Simulation summary

At the DFT (PBEsol) level, tin-site antimony (next to 2 Ge and 2 Sn) in Si2GeSn in Pmm2, #25 (1 out of 8) shows a near-Fermi-level density of states (DOS, window half-width ≈ 0.4 eV) of 0.196 states/eV per atom.

According to HISS, the (100) surface of Pb3Sn2SeTe4 in Imm2 (4.5 Å film) has a VBM depth below vacuum of 4.98 eV.

According to r2SCAN meta-GGA, neutral interstitial strontium in Pd6Ca8Sr in R-3, #148 (30-atom host supercell) has a displacement d_max of the most displaced host atom of 0.574 Å.

At the vdW-DF2 level, Ta4CN3 (11-20) in P-6m2, #187 (7.4 Å thick) shows a WF of 4.81 eV.

At the r²SCAN+rVV10 level, CoPt6Ni5 in P4/mmm shows a near-Fermi-level density of states (DOS, window half-width ≈ 0.4 eV) of 0.975 states/eV per atom, a spin polarisation near the Fermi level of -60.61 % and a largest local spin magnetic moment μ_spin of 2.223 Bohr magnetons.

At the r2SCAN meta-GGA level, W2Ta6Nb in Immm, #71 shows a density ρ of 16.26 g/cm3, an average nearest-neighbour interatomic distance of 2.796 Å, an a-axis length of 3.255 Å, a lattice parameter b of 9.837 Å, a c lattice constant of 9.863 Å and an average distance d_avg from W to the 8 nearest atoms of 2.793 Å.

According to MACE-MPA-0+D3(BJ) (machine-learned potential), Al4NP3 (11-20) in R3m, #160 (5.5 Å thick) has a surface energy per unit area of 0.98 J/m^2.

According to MS1, a neutral vacancy on the nickel sublattice in Ga2NiPtSr in P4/nmm, #129 (30-atom host supercell) has a near-Fermi-level density of states (DOS, window half-width ≈ 0.4 eV) of 0.490 states/eV per atom.